Simulation summary

Task: estimate the r2SCAN meta-GGA result for Al4La (I4/mmm, no. 139).
Answer: net magnetic moment 0.00 μB per atom

Q: What does r2SCAN+U give for FeRbSiO4 (P2_1/c, no. 14)?
A: The net magnetic moment is 0.00 μB per atom.

Task: estimate the r2SCAN meta-GGA result for ordered Cs0.75Rb0.25Au (P6_3/mmc, no. 194).
Answer: net magnetic moment 0.00 μB per atom

Task: estimate the r2SCAN meta-GGA result for Fe8Rh3Pd (P4/mmm) (remark: the magnetic order is undecided).
Answer: net magnetic moment 2.29 μB per atom

Task: estimate the r2SCAN meta-GGA result for YSr2SbO6 (P2_1/c, no. 14).
Answer: net magnetic moment 0.00 μB per atom

Task: estimate the r2SCAN meta-GGA result for BeSrRb2H6 (P1, no. 1).
Answer: net magnetic moment 0.00 μB per atom

Task: estimate the r2SCAN+U result for TiFeB2O6 (P1, no. 1).
Answer: net magnetic moment 0.00 μB per atom

Task: estimate the r2SCAN+rVV10 result for AlHf6P2 (I4/mmm, no. 139).
Answer: net magnetic moment 0.00 μB per atom